DFT results

Calculations on As<sub>2</sub>CdGeN<sub>4</sub> (P2<sub>1</sub>, No. 4) with HSE06 yield a calculated minimum direct energy gap of 2.98 eV and a calculated E<sub>gap</sub> with SO coupling of 2.98 eV.
With r2SCAN, we obtain for HfLaMnO<sub>6</sub>Ti (P2/c, No. 13) a calculated minimum direct energy gap of 0.46 eV.
Calculations on NaRhSSe (R3m, No. 160) with HSE06 yield a calculated minimum direct energy gap of 2.04 eV and a calculated E<sub>gap</sub> with SO coupling of 1.80 eV.
With HSE06, we obtain for Cs<sub>2</sub>Cu<sub>2</sub>I<sub>6</sub>Mg (P2<sub>1</sub>/m, No. 11) a calculated minimum direct energy gap of 3.26 eV and a calculated E<sub>gap</sub> with SO coupling of 3.16 eV.
With HSE06, we obtain for O<sub>6</sub>SnTi<sub>2</sub> (C2/m, No. 12) a calculated minimum direct energy gap of 4.10 eV, a calculated E<sub>gap</sub> with SO coupling of 4.02 eV, a density ρ of 4.93 g/cm^3 and an energy relative to the most stable decomposition products of 57 meV atom⁻¹.
Calculations on 8H-SiC (P63mc) with HSE06 yield a calculated minimum direct energy gap of 4.44 eV. In experiments on SiC (3C, F-43m), the smallest direct gap is 6.0 eV (298 K).
With HSE06, we obtain for Rb2SnTe4 (P-1) a calculated minimum direct energy gap of 1.53 eV.
Calculations on NbO<sub>4</sub>Rh (Pca2<sub>1</sub>, No. 29) with HSE06 yield a calculated minimum direct energy gap of 2.77 eV and a calculated E<sub>gap</sub> with SO coupling of 2.71 eV.